Calculated properties

HfTaNi$_2$Ge$_4$ in P4mm
functional: HSE06
remark: doubtful: the cells may be in different spin or electronic states, so their differences needn't come from the stated change
DOS near E$_F$ (about ±0.2 eV): 0.579 states/eV per atom

Ga$_3$AlN$_3$As in P3m1, +2.4% [1$\bar{1}$00]/[11$\bar{2}$0] shear strain
functional: r²SCAN+SOC
DOS near E$_F$ (about ±0.2 eV): 0.101 states/eV per atom
total energy per atom referenced to zero strain: 1.493 meV atom⁻¹
shear stress component: 1.679 GPa

Au$_3$CuAg$_2$ in C2/m, uniaxial strain ∥ [010]: +3%, transverse dimensions constant
functional: r²SCAN+SOC
DOS near E$_F$ (about ±0.2 eV): 0.274 states/eV per atom

WHfTiO$_6$ in P312
functional: rMS-RPBEl
DOS near E$_F$ (about ±0.2 eV): 0.304 states/eV per atom
spin polarization P close to the Fermi level: 98.28 %
largest single-site spin moment (m$_{max}$): 1.123 μ_B

HfTaF6 in Fm-3m, on the lattice of HfVF6
functional: HSE06
remark: doubtful: a missing or small moment may come from starting with too little spin, or none
DOS near E$_F$ (about ±0.2 eV): 0.852 states/eV per atom

ZrInZn2 in I-4m2
functional: r²SCAN
DOS near E$_F$ (about ±0.2 eV): 0.746 states/eV per atom
mean magnitude of the group velocity on the Fermi surface: 4.567 10⁵ m/s
ħω_p (directional average): 5.348 eV
ab-plane unscreened plasma frequency: 5.011 eV
c-axis Drude plasma frequency: 5.964 eV
mean ρ$_0$ × λ over crystal directions: 9.235 10⁻¹⁶ Ω m²

Mo4SnGeC2 in P-6m2
functional: r²SCAN+SOC
DOS near E$_F$ (about ±0.2 eV): 0.552 states/eV per atom

Ag$_3$PdNi in P2/m, at p = 16 GPa
functional: HSE06
DOS near E$_F$ (about ±0.2 eV): 0.251 states/eV per atom